Ga substituting for Si complexed with a C vacancy in 4H-SiC (4H polytype, charge 0, spin 1/2, on the hexagonal site of Si and the quasi-cubic site of C, about Cs symmetry, nucleus: Si with 3 C at 1.87 to 1.89 Å, with the most spin) was studied in HSE06 hybrid DFT (remark: the isotropic part lacks core polarization), where its weakest principal silicon-29 hyperfine coupling equals -346 MHz, its ²⁹Si A-tensor principal component of second-largest magnitude equals -347 MHz and its ²⁹Si HF tensor principal value A<sub>ii</sub> (largest in magnitude) equals -489 MHz.

Within PBEsol (partly with r²SCAN force constants) + T-matrix and Boltzmann transport, Y substituting for Zn in ZnInGaO<sub>4</sub> (R3m, No. 160) (ordered host, 1×10²⁰ defects per cm³ in charge state +1, excluding free-carrier scattering) (remark: the same calculation in r2SCAN missed its lab check on dopants that give free carriers; the defect's scattering is probably a little low; the real, disordered material conducts heat much less well) is found to have an avg. phonon-defect relaxation rate 1/τ<sub>def</sub> (f = 0.5 THz) of 0.055 ns⁻¹, an avg. phonon-defect relaxation rate 1/τ<sub>def</sub> (f = 1 THz) of 0.99 ns⁻¹, an avg. phonon-defect relaxation rate 1/τ<sub>def</sub> (f = 1.5 THz) of 8.9 ns⁻¹ and an avg. phonon-defect relaxation rate 1/τ<sub>def</sub> (f = 2 THz) of 18 ns⁻¹.